crystal	symmetry	method	partial DOS of Ca 3d states at EF per eV and Ca atom	partial DOS of Cu 3d states at EF per eV and Cu atom	partial DOS of Sn 5s states at EF per eV and Sn atom	partial DOS of Sn 5p states at EF per eV and Sn atom
Ca6Cu2Sn	No. 71	r2SCAN	0.42	0.042	0.012	0.26